Calculated properties

bixbyite In₂O₃ [Ia3̄], substitutional Mg on the In site paired with substitutional Al on the In site (MgIn–AlIn) by HSE -> pair binding energy (Fermi level in the middle of the gap, energy released on pairing) -0.05 eV, pair binding energy (Fermi level at the conduction band minimum, energy released on pairing) -0.05 eV, pair binding energy (neutral defects, energy released on pairing) 0.14 eV
tetragonal zirconium antimonide Zr₃Sb (100) [I4̄], top layer Zr, then Sb by r²SCAN -> work function φ 3.5 eV
Mg2SnGeP4 [I-4], (001) surface, ending in half a plane of P over MgGe, from the bulk band edges by r²SCAN -> valence band maximum below the vacuum level 5.7 eV
tetragonal ordered Mg₀.₄Cd₀.₆Se [I4̄m2], substitutional Al on the Mg site (AlMg), Δμ at the growth limit of lowest defect ΔHf by r2SCAN+rVV10 with HSE06 band edges -> defect formation energy of the +1 charge state for EF at the valence band edge -1.67 eV, defect formation energy of the 0 charge state for EF at the valence band edge 0.55 eV